An O atom (neighbours Ga at 1.86 Å (which has 4 O), Ga at 1.88 Å (4 O), Ga at 1.96 Å (3 O); 2.9 Å from the defect) at an O vacancy (charge 0; the missing O was bonded to 3 Ga; nearest metals Ga at 1.4 Å, Ga at 1.5 Å, Ga at 2.3 Å, Ga at 2.7 Å and Ga at 3.4 Å) in a-InGaO (In:Ga = 1:5) was studied in r²SCAN with half a core hole (remark: such values missed their lab check; a learned potential made the glass; includes a lasting rearrangement of the glass), where its ΔE_onset (O K-edge XAS, relative to the same atom without the defect) equals -0.36 eV and its O K-edge XAS centroid shift vs. the same atom in the defect-free structure equals -0.24 eV.

The O atom (of those within 4 Å) whose 1s level changes most at an O vacancy (charge 0) in amorphous In-Ga-Zn oxide (In:Ga:Zn = 3:2:1) was studied in r²SCAN with a full core hole (remark: such values missed their lab check; a learned potential made the glass; some sites may ionize in a larger cell; some sites aren't minima in HSE06; some sites include a lasting rearrangement of the glass), where its O K-edge XAS onset shift vs. the same atom without the defect (mean of the 7 sites with 2 In and 1 Ga nearest neighbors) equals -0.23 eV, its O K-edge XAS onset shift versus the same atom in the defect-free cell, averaged over 3 sites with 3 In neighbours equals -0.54 eV, its average defect-induced shift in the absorption onset of the O K edge, same atom with and without the defect, for the 7 absorbing sites bonded to 1 In, 1 Ga and 1 Zn equals -0.18 eV, its first-moment (centroid) shift ΔE of the O K-edge absorption versus the same atom in the defect-free host, mean for 32 sites equals 0.00 eV, its ΔE_centroid (O K-edge XAS, same atom with defect minus without, min over 32 sites) equals -0.41 eV and its change in centroid energy of an atom's O K-edge absorption on introducing the defect, highest of 32 sites equals 0.92 eV.

Within LAK with a full core hole on r²SCAN geometries, an O atom (neighbours Ga at 2.01 Å (which has 5 O), In at 2.12 Å (5 O), In at 2.16 Å (5 O), In at 2.32 Å (5 O); 2.4 Å from the defect) at an O vacancy (charge +2; the missing O was bonded to 1 In and 2 Ga; nearest metals Ga at 1.9 Å, Ga at 2.1 Å, In at 2.4 Å, In at 3.4 Å and In at 3.6 Å) in a-InGaO (In:Ga = 1:1) (remark: such values missed their lab check; a learned potential made the glass) is found to have a ΔE_onset (O K-edge XAS, relative to the same atom without the defect) of 0.66 eV and an O K-edge XAS centroid shift vs. the same atom in the defect-free structure of -0.17 eV.

An O atom (neighbours In at 2.21 Å (which has 5 O), In at 2.29 Å (5 O), In at 2.31 Å (5 O), In at 2.39 Å (5 O); 1.84 Å from the defect) at an O vacancy (charge +2; the missing O was bonded to 4 In and 1 Zn; nearest metals In at 2.3 Å, In at 2.3 Å, Zn at 2.4 Å, In at 2.4 Å and In at 2.5 Å) in amorphous In-Zn oxide (In:Zn = 2:1) was studied in r²SCAN with half a core hole (remark: such values missed their lab check; a learned potential made the glass), where its ΔE_onset (O K-edge XAS, relative to the same atom without the defect) equals 0.00 eV and its O K-edge XAS centroid shift vs. the same atom in the defect-free structure equals -0.74 eV.

Within LAK with a full core hole on r²SCAN geometries, an O atom (of a hydroxyl; neighbours In at 2.12 Å (which has 6 O), In at 2.12 Å (6 O); H at 0.966 Å; 0.97 Å from the defect) at interstitial H (charge +1; as a hydroxyl; nearest metals In at 2.5 Å, In at 2.5 Å, Ga at 2.5 Å, Ga at 2.5 Å and In at 2.9 Å) in amorphous 2:1:1 indium-gallium-zinc oxide (remark: such values missed their lab check; a learned potential made the glass) is found to have a ΔE_onset (O K-edge XAS, relative to the same atom without the defect) of 1.85 eV and an O K-edge XAS centroid shift vs. the same atom in the defect-free structure of 0.57 eV.

An O atom (of a hydroxyl; neighbours Ga at 1.94 Å (which has 5 O), Ga at 2.03 Å (6 O), Zn at 2.10 Å (4 O); H at 0.973 Å; 0.97 Å from the defect) at interstitial H (charge +1; as a hydroxyl; nearest metals Ga at 2.5 Å, Zn at 2.6 Å, Zn at 2.7 Å, Ga at 2.8 Å and Zn at 3.0 Å) in amorphous Ga-Zn oxide (Ga:Zn = 1:2) was studied in r²SCAN with a full core hole (remark: such values missed their lab check; a learned potential made the glass; includes a lasting rearrangement of the glass), where its ΔE_onset (O K-edge XAS, relative to the same atom without the defect) equals 1.69 eV and its O K-edge XAS centroid shift vs. the same atom in the defect-free structure equals 0.64 eV.

An O atom (of a hydroxyl; neighbours In at 2.10 Å (which has 6 O), In at 2.11 Å (5 O), In at 2.25 Å (6 O); H at 0.991 Å; 0.99 Å from the defect) at interstitial H (charge +1; as a hydroxyl; nearest metals In at 2.3 Å, In at 2.6 Å, In at 2.7 Å, In at 2.9 Å and In at 3.3 Å) in amorphous 3:1:1 indium-gallium-zinc oxide was studied in r²SCAN with a full core hole (remark: such values missed their lab check; a learned potential made the glass; includes a lasting rearrangement of the glass), where its ΔE_onset (O K-edge XAS, relative to the same atom without the defect) equals 2.31 eV and its O K-edge XAS centroid shift vs. the same atom in the defect-free structure equals 1.13 eV.

Within r²SCAN with a full core hole, the O atom (of those within 4 Å) whose 1s level changes most at an O vacancy (charge 0) in amorphous In-Ga-Zn oxide (In:Ga:Zn = 1:4:1) (remark: such values missed their lab check; a learned potential made the glass; some sites may ionize in a larger cell; some sites include a lasting rearrangement of the glass) is found to have an O K-edge XAS onset shift versus the same atom in the defect-free cell, averaged over 8 sites with 3 Ga neighbours of -0.16 eV, an O K-edge XAS onset shift vs. the same atom without the defect (mean of the 8 sites with 1 In and 2 Ga nearest neighbors) of -0.20 eV, an average defect-induced shift in the absorption onset of the O K edge, same atom with and without the defect, for the 3 absorbing sites bonded to 1 In, 1 Ga and 1 Zn of -0.26 eV, a first-moment (centroid) shift ΔE of the O K-edge absorption versus the same atom in the defect-free host, mean for 32 sites of -0.05 eV, a ΔE_centroid (O K-edge XAS, same atom with defect minus without, min over 32 sites) of -0.64 eV and a change in centroid energy of an atom's O K-edge absorption on introducing the defect, highest of 32 sites of 0.34 eV.

Within LAK with a full core hole on r²SCAN geometries, an O atom (of a hydroxyl; neighbours Zn at 1.97 Å (which has 4 O), Zn at 1.98 Å (4 O), Zn at 2.46 Å (5 O); H at 0.971 Å; 0.97 Å from the defect) at interstitial H (charge +1; as a hydroxyl; nearest metals Zn at 2.3 Å, Zn at 2.3 Å, Zn at 2.5 Å, Zn at 2.6 Å and Zn at 2.6 Å) in a-GaZnO (Ga:Zn = 1:5) (remark: such values missed their lab check; a learned potential made the glass) is found to have a ΔE_onset (O K-edge XAS, relative to the same atom without the defect) of 1.68 eV and an O K-edge XAS centroid shift vs. the same atom in the defect-free structure of 0.87 eV.

An O atom (neighbours Ga at 1.89 Å (which has 4 O), Zn at 2.00 Å (2 O), Zn at 2.13 Å (4 O), In at 2.21 Å (5 O); 2.5 Å from the defect) at an O vacancy (charge 0; the missing O was bonded to 2 In and 1 Zn; nearest metals Zn at 1.6 Å, In at 1.9 Å, In at 2.5 Å, Ga at 3.0 Å and Ga at 3.5 Å) in amorphous InGaZnO4 of low density (4.75 g/cm³) was studied in LAK with a full core hole on r²SCAN geometries (remark: such values missed their lab check; a learned potential made the glass), where its ΔE_onset (O K-edge XAS, relative to the same atom without the defect) equals -0.57 eV and its O K-edge XAS centroid shift vs. the same atom in the defect-free structure equals -0.07 eV.

Within LAK with a full core hole on r²SCAN geometries, the O atom (of those within 4 Å) whose 1s level changes most at an O vacancy (charge 0) in amorphous 2:1:3 indium-gallium-zinc oxide (remark: such values missed their lab check; a learned potential made the glass; some sites may ionize in a larger cell; some sites include a lasting rearrangement of the glass) is found to have an O K-edge XAS onset shift vs. the same atom without the defect (mean of the 3 sites with 2 In and 1 Ga nearest neighbors) of -0.26 eV, an O K-edge XAS onset shift vs. the same atom without the defect (mean of the 4 sites with 2 In and 2 Zn nearest neighbors) of -0.57 eV, an average defect-induced shift in the absorption onset of the O K edge, same atom with and without the defect, for the 5 absorbing sites bonded to 1 In, 1 Ga and 2 Zn of -0.20 eV, a first-moment (centroid) shift ΔE of the O K-edge absorption versus the same atom in the defect-free host, mean for 27 sites of -0.09 eV, a ΔE_centroid (O K-edge XAS, same atom with defect minus without, min over 27 sites) of -0.46 eV and a change in centroid energy of an atom's O K-edge absorption on introducing the defect, highest of 27 sites of 0.13 eV.

An O atom (neighbours Ga at 1.89 Å (which has 4 O), Ga at 1.97 Å (4 O), In at 2.20 Å (5 O); 1.97 Å from the defect) at an O vacancy (charge +2; the missing O was bonded to 1 In and 2 Ga; nearest metals Ga at 2.0 Å, In at 2.0 Å, Ga at 3.0 Å, Ga at 3.1 Å and Ga at 3.5 Å) in amorphous In-Ga-Zn oxide (In:Ga:Zn = 2:3:1) was studied in r²SCAN with half a core hole (remark: such values missed their lab check; a learned potential made the glass), where its ΔE_onset (O K-edge XAS, relative to the same atom without the defect) equals -0.39 eV and its O K-edge XAS centroid shift vs. the same atom in the defect-free structure equals -0.27 eV.